DFT results

crystal & symmetry & system & functional & result \\
\hline
Cu3Au-type Pt$_3$Ti & - & Ir atom occupying a Pt lattice site, 1/24 substitution & PBEsol & density of states within about 0.4 eV of the Fermi level 0.633 states/eV per atom \\
Y3Rh2AgIn3 & P-62m & - & r²SCAN & density of states within about 0.4 eV of the Fermi level 0.566 states/eV per atom \\
ordered PtSe$_{1.2}$Te$_{0.8}$ & #156 & Cl atom occupying a Se lattice site (site 4 of 6), 1/18 substitution & rev-vdW-DF2 & density of states within about 0.4 eV of the Fermi level 0.329 states/eV per atom \\
VMo4 & R-3m & - & HSE06 & density of states within about 0.4 eV of the Fermi level 0.407 states/eV per atom \\
Ru2NiB2 & P4/mbm & neutral H interstitial, 40-atom cell & r²SCAN & density of states within about 0.4 eV of the Fermi level 0.609 states/eV per atom \\
B2 RhAl & Pm-3m & Re substituting for Rh, 1 in 16 & r2SCAN-L & density of states within about 0.4 eV of the Fermi level 0.231 states/eV per atom \\
ordered VMn$_2$Ge$_{0.5}$Si$_{0.5}$ & #123 & neutral vanadium vacancy (site 1 of 2), 32-atom supercell & PBEsol & density of states within about 0.4 eV of the Fermi level 0.669 states/eV per atom; spin polarisation near the Fermi level -48.10 %; net spin moment of the cell 12.75 μB; largest spin moment on one atom 1.508 μB \\
Sn$_2$Ag$_3$Ni$_3$ & #25 & - & r2SCAN+rVV10 & density of states within about 0.4 eV of the Fermi level 0.573 states/eV per atom \\
ZnAg$_2$AsSe$_2$S$_2$ & #5 & - & HSE06 & density of states within about 0.4 eV of the Fermi level 0.276 states/eV per atom \\
CoPdNiSi6 & P3m1 & neutral Pd-on-Co antisite, 36-atom cell & PBEsol & density of states within about 0.4 eV of the Fermi level 0.241 states/eV per atom \\
NbTa$_2$HfC$_4$ & #25 & - & SOGGA & density of states within about 0.4 eV of the Fermi level 0.315 states/eV per atom \\
Nb$_3$HfCN$_2$ & #5 & - & HSE06 & density of states within about 0.4 eV of the Fermi level 0.318 states/eV per atom \\